Calculated properties

With optB86b-vdW, we obtain for LaBi₂Te₄I (R3m) a theoretical density of 6.67 g/cm^3 and an E_compound − E_competing phases of 97 meV per atom. Calculations on Cs₄MgSb₂ (R-3m) with r²SCAN+rVV10 yield a theoretical density of 3.43 g/cm^3, an E_compound − E_competing phases of 91 meV per atom and a crystal binding energy relative to isolated atoms of 2.07 eV/atom. With r²SCAN+rVV10, we obtain for Zn₂SnGeP₄ (I-4) a theoretical density of 4.40 g/cm^3, an E_compound − E_competing phases of 7 meV per atom and a crystal binding energy relative to isolated atoms of 3.40 eV/atom. Calculations on TlHg₃Cd₃GeAs₃S₁₂ (R3) with r²SCAN+rVV10 yield a theoretical density of 5.20 g/cm^3, an E_compound − E_competing phases of 52 meV per atom and a crystal binding energy relative to isolated atoms of 2.91 eV/atom. Calculations on NaGaTe₂ (Pmc2₁) with r²SCAN yield a theoretical density of 4.16 g/cm^3, an E_compound − E_competing phases of 44 meV per atom and a crystal binding energy relative to isolated atoms of 2.80 eV/atom. With r²SCAN, we obtain for ZnS (zinc(II) sulfide) (P4₂/mnm) a theoretical density of 3.93 g/cm^3, an E_compound − E_competing phases of 51 meV per atom and a crystal binding energy relative to isolated atoms of 3.14 eV/atom. In experiments on ZnS (phase not stated), the density is 4.04 g/cm³ and the cohesive energy is 3.18 eV per atom (bulk 3D crystal). Calculations on Li3Mn3Sn2 (P-3m1) with r²SCAN yield a theoretical density of 5.05 g/cm^3, an E_compound − E_competing phases of 59 meV per atom, a crystal binding energy relative to isolated atoms of 2.83 eV/atom and a total density of states (TDOS) at EF of 0.28 per eV per atom. With r²SCAN, we obtain for Mg2PdZnGe2 (P-4m2) a theoretical density of 5.78 g/cm^3, an E_compound − E_competing phases of 46 meV per atom and a total density of states (TDOS) at EF of 0.28 per eV per atom.